First-principles data

With transition-state theory on rev-vdW-DF2//r2SCAN+rVV10, we obtain for the etch step (*N)2(*NH)SiF + HF(g) → (*N)2SiF2···*NH2 (HF adding across the Si-N back bond (to *NH); biaxially strained by +4%) on β-Si3N4(0001) with surface group densities of 6.0 nm⁻² for NH2 and 6.0 nm⁻² for NH (supercell cross-section 1.62 nm²) (remark: r2SCAN+rVV10 missed its lab check on barriers; a higher saddle may lie on the way) a log10 of the reaction rate per free site in s⁻¹ from the gas phase at 1 Torr and 250 °C of -2.8, a log10 of the reaction rate per free site in s⁻¹ from the gas phase at 1 Torr and 600 °C of -0.7, a log10 k (k in s⁻¹, reaction from the adsorbed state, 25 °C) of -7.3, a log10 k (k in s⁻¹, reaction from the adsorbed state, 250 °C) of 1.2 and a log10 k (k in s⁻¹, reaction from the adsorbed state, 600 °C) of 5.7.
Calculations on the coherent twin boundary on (112) in V (#229) (after a lateral shift from the ideal structure, 2% in-plane biaxial compressive strain) with DFT-r2SCAN (remark: rough) yield an expansion normal to the fault plane of 0.02 Å.
Calculations on an isolated slab of 6 cation layers cleaved from bulk rutile GeO2 (P42/mnm) along the (101) plane (2×1 in-plane cell, uptake of 5 H2O per face per 46 Å²) with r2SCAN on r2SCAN+rVV10 geometries (remark: the same calculation in r2SCAN+rVV10 missed its lab check) yield a surface energy per unit area (mean of both faces, relative to the crystal and free H2O at 0 K) of -0.6 J/m2 and a binding energy per adsorbed H2O relative to the pristine film (negative for favorable binding) of -1.400 eV.
Calculations on interstitial Na in ZrO2 (Pca21) (with the pure elements as reservoirs) with rev-vdW-DF2 with HSE06 band edges (remark: a lower state may be missing; not checked against measurements) yield a defect formation energy E^f for a mid-gap Fermi level of 2.03 eV and a most stable charge state with the Fermi level at midgap of 1 e.
Calculations on a C atom (in a molecule with no bond to the surface; bonded to 2 H, C and Ru; one of 2 alike) of intact adsorbed (2,4-dimethylpentadienyl)(ethylcyclopentadienyl)ruthenium on am-SiO2 with a surface OH concentration of 4.1 per nm² (areal coverage of 0.69 per square nanometer) with r2SCAN on r2SCAN+rVV10 geometries (remark: one small patch, and a learned potential made the glass; the surface is metastable, as it has a lower form) yield an initial-state Bader charge of C (no core hole) of -0.09 e, a Bader charge on C in the core-hole state, including the charge of the hole of -1.19 e, an adsorbate's uptake of Bader electrons in response to core ionisation (overstates the charge transfer) of 0.06 and a spread of the C 1s initial-state shifts across like atoms (highest minus lowest) of 0.10 eV.
With transition-state theory on ωB97M-V//r2SCAN+rVV10 with a CCSD(T) cluster correction, we obtain for the reaction GeH4(g) + Cl* → H* + GeH3Cl(g) (exchange with a surface group; the two bonds swap partners) at a surface Si atom that is rebonded to a step on Cl-covered Si(001)-2×1 with rebonded SB steps (4.73 nm² cell) (remark: not checked against measurements) a log10 of the surface reaction rate constant in s⁻¹, starting from the adsorbed state, at 800 °C of 3.4.
Calculations on 1L-MoSe2 on polar 1L-In2S3 (α-In2Se3 type) (2×2/√3×√3 interface, twist θ = 30°, polar sheet strained to commensurability, its P away from MoSe2, contact on its CN = 6 side) with optB86b-vdW (remark: not checked against measurements; rough, as the gap is nearly or fully closed) yield a valence band maximum of MoSe2 relative to the vacuum level below the polar layer of -4.288 eV, a CBO (MoSe2 CBM minus polar-layer CBM) of 1.511 eV and an ECB of MoSe2 on the vacuum scale (zero in the vacuum beneath the polar layer) of -2.753 eV.
Calculations on the gas-phase reaction In(nBu)Cl2 → InHCl2 + C4H8 (C4H8: 1-butene) with transition-state theory on CCSD(T)//PBE0-D3(BJ) (remark: not checked against measurements) yield a decadic logarithm of k∞ in s⁻¹ at a temperature of 200 °C of -8.7, a decadic logarithm of k∞ in s⁻¹ at a temperature of 300 °C of -4.9 and a decadic logarithm of k∞ in s⁻¹ at a temperature of 400 °C of -2.2.
Calculations on a 3-layer stack of InSe in AbbA BccB AbbA stacking (sites lettered from the bottom, anions in capitals, in an applied vertical field D/ε0, positive upward, atoms held fixed) with HSE06 on r2SCAN+rVV10 geometries (remark: not checked against measurements) yield an out-of-plane electronic polarizability per unit area divided by ε_0 (slope of potential step vs. field) of 21.45 Å.
Calculations on Sb on Al's site in In3AlAs4 (P-43m) (an ordered alloy) with DFT-HSE06 (remark: spin-orbit coupling matters here, and is left out) yield an ε(2+/+) − Ev of 0.71 eV and an Ec − ε(2+/+) of 0.33 eV.
Calculations on W self-diffusion along the Σ3 (110) twist grain boundary in bcc W with RPBE (remark: the same calculation in r2SCAN missed its lab check) yield an Em of the W vacancy along [1-12] of 1.41 eV, an Em of the W vacancy along [1-1-1] of 1.23 eV, an Em(W_i) along [1-12], self-interstitial of 0.18 eV and an Em(W_i) along [1-1-1], self-interstitial of 0.18 eV.
With RPBE, we obtain for the clean TiN(100) surface with an adsorbed Rh_5 cluster (most stable structure located, not reacted with the substrate) (remark: the same calculation in r2SCAN+rVV10 missed its lab check) a cluster binding energy per atom vs. separated adatoms on the surface (positive = bound) of 0.68 eV, a detachment energy of one atom to an isolated adatom of 1.32 eV, a formation energy per atom relative to the bulk metal of 1.08 eV, an energy released per atom on forming the adsorbed cluster from free gas-phase atoms (positive if exothermic) of 3.91 eV and a reaction energy for dissociation into adsorbed fragments of 3 and 2 atoms of 1.75 eV.
With r2SCAN+rVV10, we obtain for a single Mo adatom at a close-packed step of Cu(100) (remark: the adatom is metastable, as it's lower once it enters or rearranges the surface) a shortest distance to an Cu atom at the bottom of the step of 2.61 Å, a Bader charge at the foot of the step of 0.43 e and a Hirshfeld spin moment, absolute value, at the step's foot of 3.67 μB.
Calculations on a free-standing 2.95 nm thick (110) film of RuAl (#221) (14 atomic planes, ordered array of 7.9 N adatoms per nm² on the upper surface, at 300 K, current flow in the [1-10] direction) with RPBE on rescaled r2SCAN geometries (remark: not checked against measurements; functionals differ widely on its moments) yield a ballistic conductance per width G/W at -0.2 eV relative to the Fermi level of 31.9 G₀/nm, a ballistic conductance per width G/W at -0.1 eV relative to the Fermi level of 30.9 G₀/nm, a ballistic conductance per width G/W at +0.1 eV relative to the Fermi level of 26.6 G₀/nm and a ballistic conductance per width G/W at +0.2 eV relative to the Fermi level of 22.9 G₀/nm.
Calculations on an Ir atom (bonded to 6 C, and to 3 Ir of the surface) of intact adsorbed (1,3-cyclohexadiene)(methylcyclopentadienyl)iridium on adsorbate-free Ir(111) (areal coverage of 0.98 per square nanometer) with PBEsol ΔSCF on r2SCAN+rVV10 geometries (remark: not checked against measurements; partly dissociated, with a bond stretched by over 18%; less sure for a transition metal in a compound) yield a core-level Ir 4f7/2 binding-energy shift (relative to Ir bonded to 9 C in gaseous Ir(MeCp)(chd), after adding the adsorbate-free surface's work function) of 0.23 eV.
With RPBE + defect scattering theory, we obtain for a Co-for-Ru substitution (CoRu) in RuSi (#221) (remark: not checked against measurements; it's magnetic in only some functionals) a Δρ0/c in the dilute limit of 1.56 μΩ cm per at.%.